Ge7SSe2Te4 (space group Cm), neutral Ge-on-Se antisite (3-fold site), 42-atom cell, from the pure elements by HSE06 hybrid DFT (remark: doubtful: it includes the strain energy of another functional's geometry) -> E_f 1.71 eV
Lu2Ge2O7 (space group C2/m), neutral Ge monovacancy, 33-atom supercell, referenced to the pure elements by r2SCAN meta-GGA -> E_f 12.08 eV
Sc3Pd2In4 (space group P-6), neutral Sc-on-Pd antisite (next to 3 In and 6 Sc), 27-atom cell, from the pure elements by DFT (PBEsol) -> E_f 2.92 eV
K2As3 (space group Fmmm), neutral K vacancy (8-fold site), 30-atom cell, K-rich by PET-OMat-S+D3(BJ) (machine-learned potential) -> E_f 1.73 eV
TaMo2N3 (space group P-31m), neutral Mo monovacancy (site 1 of 3), 36-atom supercell, referenced to the pure elements by HSE06 hybrid DFT (remark: doubtful: it includes the strain energy of another functional's geometry) -> E_f 0.75 eV
Zn3GaAlN4 (space group Cc), neutral N monovacancy (site 1 of 4), 36-atom supercell, referenced to the pure elements by DFT-LDA (remark: doubtful: it includes the strain energy of another functional's geometry) -> E_f 3.19 eV
Ag4Cu3 (space group R-3m), neutral Ag vacancy (next to 9 Ag and 3 Cu), 28-atom cell, Ag-rich by TM (remark: doubtful: it includes the strain energy of another functional's geometry) -> E_f 1.23 eV
Mg4Sc5Au (space group P4/mmm), neutral Au monovacancy, 40-atom supercell, referenced to the pure elements by DFT (PBEsol) -> E_f 2.65 eV